Calculated properties

When In4AsP3 (Amm2) is calculated with r2SCAN+rVV10, the ρ is 4.98 g/cm3, the decomposition energy ΔEd (compound minus competing phases) is 4 meV atom⁻¹ and the E_coh per atom is 3.39 eV per atom.
When K5Cu3O4 (P21) is calculated with r2SCAN+U, the ρ is 3.05 g/cm3 and the decomposition energy ΔEd (compound minus competing phases) is 19 meV atom⁻¹.
When orthorhombic BiAc2O2 (Cmce, no. 64) is calculated with r2SCAN+rVV10, the ρ is 8.94 g/cm3, the decomposition energy ΔEd (compound minus competing phases) is -111 meV atom⁻¹ and the E_coh per atom is 6.08 eV per atom.
When YMgGe (I4/mmm) is calculated with r2SCAN, the ρ is 4.63 g/cm3, the decomposition energy ΔEd (compound minus competing phases) is -21 meV atom⁻¹, the E_coh per atom is 3.99 eV per atom and the N(EF) is 0.34 per eV per atom.